crystal	space group	system	functional	result
y-Y2Si2O7	-	biaxial ε∥ = -1%, (010) plane	r2SCAN	longest distance from O to its first shell of neighbours 1.675 Å; strain normal to the (010) plane 0.817 %
chlorothiazide form I (C7H6ClN3O4S2)	-	biaxial ε∥ = +1%, (001) plane	HSE06+D3	longest distance from O to its first shell of neighbours 1.425 Å
CdBiAsO5	P-1	+1.5% biaxial strain in the (001) plane	r2SCAN	longest distance from O to its first shell of neighbours 2.455 Å; strain normal to the (001) plane -0.897 %
vanadium silver oxide V2AgO6	P-1	-	PBEsol	longest distance from O to its first shell of neighbours 1.983 Å
C8H12O4	P-1	2 GPa	r²SCAN+D3(BJ)	longest distance from O to its first shell of neighbours 1.217 Å
beta-V2Mg2O7	-	-	HSE06	longest distance from O to its first shell of neighbours 1.802 Å
hafnium zirconium oxide Hf2ZrO	Cc	biaxial ε∥ = +1%, (001) plane	r2SCAN	longest distance from O to its first shell of neighbours 2.284 Å; strain normal to the (001) plane -0.691 %
iron manganese oxide FeMnO3	P21/m	12 GPa	r2SCAN	longest distance from O to its first shell of neighbours 2.214 Å; change in volume -7.580 %